Computed values

rVV10 gives a Bi_Mo center (site 2 of 2) in Mo₂Se₈TaTi (#25) (on 1 of 8 sublattice sites) a ΔE_sub of 2.50 eV.
LDA predicts that B₄OsPu (010) (#65) (14.1-Å-thick slab) (remark: not the ground state) has an electron work function of 3.36 eV.
MACE-MPA-0 (machine-learned potential) predicts that CoS₄Ti₂ (010) (#12) (8.3-Å-thick slab) has a surface energy γ of 0.78 J m-2.
r2SCAN gives CN₂Sc₆ (#12) a heat of formation of -1.19 eV per atom.
rVV10 predicts that a two-dimensional (2D) nanosheet of Hf₃ScTe₈ (#12) (2-layer) (remark: doubtful) has an electron work function of 5.40 eV.
r2SCAN+SOC predicts that Ag₂HfZr (110) (#99) (12.1-Å-thick slab) has an electron work function of 4.23 eV.
HSE06 gives Ga₂InSb₃ (110) (#36) (13.0-Å-thick slab) a surface energy γ of 0.41 J m-2.
HSE06 gives a Hg_Zn center (site 2 of 5) in Cd₂Te₇Zn₅ (#1) (on 1 of 10 sublattice sites) (remark: doubtful: it includes the strain energy of another functional's geometry) a ΔE_sub of 0.70 eV.
r2SCAN+SOC predicts that a neutral Ti_Hf center in HfN₄Ti₄ (#87) (36-atom supercell, referenced to the pure elements) (remark: doubtful: it includes the strain energy of another functional's geometry) has an E_form of -0.26 eV.
r2SCAN gives a neutral Sn_Te center (5-fold site) in Cs₂PbSn₂Te₄ (#12) (27-atom supercell, referenced to the pure elements) an E_form of 2.45 eV.
HSE06 gives Au₆Co₂Pd (#12) a volume per atom of 16.4 A^3/atom.
r2SCAN gives HfN₂V (#123) a volume per atom of 10.3 A^3/atom.
SevenNet-l3i5 (machine-learned potential) predicts that H₂LuO₂S₂Y (#6) has a bulk modulus B_0 of 65 GPa.
SOGGA predicts that Br₆CsMn₂Rb (#187) (remark: not the ground state) has a Voigt–Reuss–Hill shear modulus of 4.94 GPa, an aggregate Young's modulus Y (VRH) of 13.35 GPa, a maximum phonon frequency at Γ (simulation cell) of 226.8 cm^-1, a highest spin moment of any atom of 4.364 μB, an energy relative to the composition-weighted average of CsMnBr₃ and RbMnBr₃ in their P63/mmc forms of 0.605 meV per atom and a Poisson's ratio (Voigt–Reuss–Hill average) of 0.353.
r2SCAN gives Cu₃Ni₄ (#139) a volume per atom of 10.9 A^3/atom.
PBEsol gives a neutral V_Zn center (site 3 of 4) in Mg₄S₇SeZn₄ (#156) (supercell of 48 atoms) (remark: doubtful: the moment doesn't fit the electron count, so bands are partly filled on this k-mesh) a theoretical largest energy gap near the Fermi level of 1.785 eV and a theoretical occupied-unoccupied gap of 0.000 eV.